First-principles data

According to harmonic transition-state theory on rev-vdW-DF2, the reaction BF* → B* + F* on Mo(110) precovered with 23.2 B per nm² (1.12 nm² cell) (remark: this method missed its lab check on clean surfaces' barriers; the barrier may be too high, as the path starts above the reactants' lowest state) has a log10 of the forward rate constant in s⁻¹ (200 °C) of -1.8, a log10 of the forward rate constant in s⁻¹ (300 °C) of 0.7, a log10 of the forward rate constant in s⁻¹ (400 °C) of 2.4 and a log10 of the backward rate constant in s⁻¹ (300 °C, per site at unit coverages) of 0.7.

At the harmonic transition-state theory on rev-vdW-DF2 level, the reaction Ru(C2H5)Cp(CO)2* + O* → Ru(C2H5)Cp(CO)* + CO2* on Ru(0001) precovered with 5.0 O per nm² (1.59 nm² cell) (remark: this method missed its lab check on clean surfaces' barriers; the barrier may be too low, as DFT didn't follow the whole path; DFT didn't follow the whole path; may be too fast, as any rise to the separated fragments isn't counted) shows a log10 of the forward rate constant in s⁻¹ (200 °C, per site at unit coverages) of -2.8, a log10 of the forward rate constant in s⁻¹ (300 °C, per site at unit coverages) of -0.2 and a log10 of the forward rate constant in s⁻¹ (400 °C, per site at unit coverages) of 1.7.